First-principles data

When VAs4 in No. 15 is calculated with r2SCAN (remark: without LO-TO splitting), the maximum zone-center phonon frequency (no LO-TO splitting) is 308 1/cm.

When ordered Mg0.25Cd0.75S in No. 156 (+1.5% uniaxial strain along [0001]) is calculated with SCAN+rVV10, the calculated band gap is 1.83 eV.

When LuZr2N3 in No. 164 is calculated with HSE06, the DOS near EF (about ±0.2 eV) is 0.218 states/eV per atom.

When ScInN2 in P-4m2 (+1.5% uniaxial strain along [001]) is calculated with rSCAN, the mean atomic volume is 15.1 Å^3/atom.

We ran r2SCAN on CSi3 in No. 12 and found that its DOS near EF (about ±0.2 eV) is 0.105 states/eV per atom.

We ran vdW-DF on δ-Sb2Te and found that its calculated band gap is 0.00 eV.

When ordered CdS0.5Se0.25Te0.25 in No. 121 is calculated with PBEsol (remark: doubtful), the average ε∞ is 7.743, the mean κ_lat (T = 300 K) is 5.150 W/m·K, the lattice contribution to the thermal conductivity normal to the c axis at room temperature is 5.416 W/m·K, the c-axis phonon thermal conductivity κph at room temperature is 4.616 W/m·K, the mean κ_lat of the monoisotopic crystal at room temperature is 5.231 W/m·K and the n_avg (long-wavelength limit, mean over directions) is 2.783.

When Rb3At2IBr3Cl3 in No. 8 is calculated with r2SCAN (remark: doubtful: two programs disagree under PBEsol), the lattice parameter along the a axis is 17.60 Å.